First-principles data

SnZnTl2S4 in I-42m, No. 121 | DFT-HSE06 | calculated least direct gap: 1.36 eV
Sr2PBr in R-3m | DFT-HSE06 | calculated least direct gap: 2.37 eV